{"compound": "NbTe2", "space_group": "Cmc21", "method": "optB86b-vdW", "formation energy [eV per atom]": -0.5}
{"compound": "Tl2ZrTeO6", "space_group": "R3", "method": "DFT-r2SCAN", "formation energy [eV per atom]": -1.8}
{"compound": "FeAl2Si", "space_group": "P63/mmc", "method": "DFT-r2SCAN", "formation energy [eV per atom]": -0.2}
{"compound": "YTeBr", "space_group": "Pnma", "method": "r²SCAN+rVV10", "formation energy [eV per atom]": -1.8}
{"compound": "NiAuBi3", "space_group": "P21/m", "method": "r²SCAN+rVV10", "formation energy [eV per atom]": 0.0}
{"compound": "TiGe2O6", "space_group": "Cc", "method": "DFT-r2SCAN", "formation energy [eV per atom]": -2.2}
{"compound": "W2MoTe6", "space_group": "Cm", "method": "r²SCAN+rVV10", "formation energy [eV per atom]": -0.2}
{"compound": "EuCo2B2", "space_group": "I4/mmm", "method": "DFT-r2SCAN", "formation energy [eV per atom]": -0.4}
{"compound": "MnTi3O8", "space_group": "C2/m", "method": "DFT-HSE06", "formation energy [eV per atom]": -2.8}
{"compound": "TaIr3Al2", "space_group": "Pmma", "method": "DFT-r2SCAN", "formation energy [eV per atom]": -0.8}
{"compound": "Ti2BN", "space_group": "Cmcm", "method": "DFT-r2SCAN", "formation energy [eV per atom]": -1.4}
{"compound": "Bi7Cu8Au(P2Se6)8", "space_group": "C2", "method": "HSE06+D3", "formation energy [eV per atom]": -0.2}
{"compound": "pyrite-type SnO2", "space_group": "Pa-3", "method": "DFT-HSE06", "formation energy [eV per atom]": -1.6, "expt.": "SnO2 (P42/mnm): formation enthalpy -577.6 kJ/mol (298 K)"}
{"compound": "Y2Pt4GaPb", "space_group": "P-3m1", "method": "DFT-PBEsol", "formation energy [eV per atom]": -0.9}
{"compound": "Mn3Si (trimanganese silicide)", "space_group": "I-4", "method": "DFT-r2SCAN", "formation energy [eV per atom]": -0.2, "expt.": "Mn3Si (Fm-3m): formation enthalpy -0.268 eV/atom (298 K)"}
{"compound": "Hg2(HF)(OH)2F2", "space_group": "P21", "method": "r²SCAN+rVV10", "formation energy [eV per atom]": -1.2}
{"compound": "LiTlMgGeSe4", "space_group": "I-4", "method": "DFT-r2SCAN", "formation energy [eV per atom]": -0.9}
{"compound": "Na8Hf(SO4)6", "space_group": "P-3", "method": "r²SCAN+rVV10", "formation energy [eV per atom]": -2.0}
{"compound": "RuTaO4", "space_group": "P21212", "method": "DFT-r2SCAN", "formation energy [eV per atom]": -2.2}
{"compound": "HfZrNi2", "space_group": "Amm2", "method": "DFT-r2SCAN", "formation energy [eV per atom]": -0.5}
{"compound": "InGaTeSe", "space_group": "P63mc", "method": "r²SCAN+rVV10", "formation energy [eV per atom]": -0.5}
{"compound": "Sc3Ti2Ge3", "space_group": "P63/mcm", "method": "DFT-PBEsol", "formation energy [eV per atom]": -0.8}
{"compound": "Li2GeSe3", "space_group": "Cmc21", "method": "DFT-r2SCAN", "formation energy [eV per atom]": -0.9}
{"compound": "AgCdGaTe3", "space_group": "Cm", "method": "r²SCAN+rVV10", "formation energy [eV per atom]": -0.4}